hydroxylated (-111) surface of monoclinic HfO<sub>2</sub> with terminal and bridging OH coverages of 2.3 and 2.3 nm⁻², respectively, MoCl5 adsorbed on a full inhibitor layer of (dimethylamino)trimethylsilane (bound by SiMe3(NMe2) + H* → SiC3H9* + C2H7N; 3.1 per nm²), 1.31 nm² periodic slab model by HSE06-D3(BJ)//r2SCAN+rVV10 (remark: not checked against measurements) → E<sub>ads</sub> of the molecule (negative = bound) -0.54 eV
bare tungsten(110), HfCl4 adsorbed on a full inhibitor layer of pinacolborane (bound by HBpin → BC6H12O2* + ½ H2; 2.7 per nm²), less one molecule per cell,, 1.48 nm² periodic slab model by rev-vdW-DF2//r2SCAN+rVV10 (remark: not checked against measurements; the inhibitors move aside, over an unknown barrier) → E<sub>ads</sub> of the molecule (negative = bound) -2.70 eV
Ru(0001) surface covered by a quarter monolayer of oxygen on hcp sites in a (2×2) pattern, tetrakis(tert-butoxo)hafnium adsorbed, 1.76 nm² periodic slab model by rev-vdW-DF2//r2SCAN+rVV10 (remark: not checked against measurements; includes a rearrangement of the surface) → E<sub>ads</sub> of the molecule (negative = bound) -1.50 eV
TiN (100), bare, dicarbonyl(cyclopentadienyl)(ethyl)ruthenium adsorbed on a full inhibitor layer of acetylacetone (enol) (bound by Hacac → C5H7O2* + ½ H2; 3.4 per nm²), 1.78 nm² periodic slab model by r2SCAN+rVV10 (remark: not checked against measurements; its electronic state is in doubt) → E<sub>ads</sub> of the molecule (negative = bound) -0.54 eV
α-cristobalite SiO2(101) with 4.9 single silanols per nm², (cyclopentadienyl)tris(dimethylamido)hafnium adsorbed, 1.63 nm² cell by HSE06-D3(BJ)//r2SCAN+rVV10 (remark: not checked against measurements) → E<sub>ads</sub> of the molecule (negative = bound) -1.18 eV
bare Cu(111), bis(ethylbenzene)molybdenum adsorbed, 1.48 nm² cell by rev-vdW-DF2//r2SCAN+rVV10 (remark: this method missed its lab check on desorption; a structure isn't fully relaxed; crowded by its periodic images; the adsorbed molecule is an ion) → E<sub>ads</sub> of the molecule (negative = bound) -1.34 eV